monoclinic Ca2K3O6Os (C2/m)
functional: r2SCAN shifted to the HSE06 gap
refractive index at 589 nm approximately along c*: 1.94
real part of the refractive index at 589 nm with the electric field 4° off the a axis: 1.99
index of refraction for b-polarized light (589 nm): 2.00

tetragonal LaNiO2 (P4/mmm)
functional: r2SCAN+U
wavelength of the reflectance dip: 600 nm
reflectivity at the dip: 18 %

cubic Cl6KLuRb2 (Fm-3m)
functional: r2SCAN+rVV10 shifted to the HSE06 gap
RI (long-wavelength limit): 1.61
ε_∞: 2.61
n(589 nm): 1.63
Abbe's number: 44
threshold energy for direct absorption of 1 per micrometer: 6.41 eV
theoretical absorption threshold measured from the band-gap energy: 0.18 eV

cubic IrScTiZn (F-43m)
functional: DFT-r2SCAN
density of states at the Fermi level with spin-orbit coupling: 0.52 per eV per atom
cohesive energy with SOC: 4.78 eV atom⁻¹